- C2MnO6 [R-3], 2D form, 4 monolayers: r2SCAN+rVV10 (remark: doubtful: the result may have an error that comes from the set-up or the analysis) CBM effective mass 5.47 m₀
- 1T-PtS2 [P-3m1], Co substituting for Pt, 16.7% Co: r2SCAN+rVV10 (remark: doubtful) cell spin magnetic moment 0.126 μB, largest local spin magnetic moment μ_spin 0.012 μB
- intermetallic Ba2CdBi2 [Cmc2_1], (100) face, t_film = 7.5 Å: HSEsol (remark: doubtful: it includes the strain energy of another functional's geometry) specific surface energy 0.66 J/m^2
- intermetallic NbRh [Pmma], (110) face, t_film = 3.7 Å: HSEsol calculated VBM–CBM gap 0.00 eV; vs measured: bulk NbRh (L1_0, P4/mmm): band gap = 0 eV (a metal, no gap)